LDA predicts that rhombohedral SnCdSb2 in R3m, #160 (uniaxial strain ε = -0.75% along [1-100]) has a volume of 33 Å³ per atom.